Formula  System  Theory  Remark  min. Ti-Cl bond distance [angstrom]  Length of the longest titanium–chlorine bond [angstrom]  Shortest Ti–W_surf bond distance [angstrom]  Longest Ti–W bond length to the surface [angstrom]  Height along the surface normal, measured from the adsorbate-free slab's topmost heavy atom [angstrom]
W(110) (clean surface)  Ti atom (bonded to 4 Cl, and to 4 W of the surface) of intact adsorbed TiCl4, adsorbed at an areal density of 0.88/nm²  r²SCAN+rVV10  at best metastable, as a reacted form is lower  2.40  2.41  2.70  3.02  2.2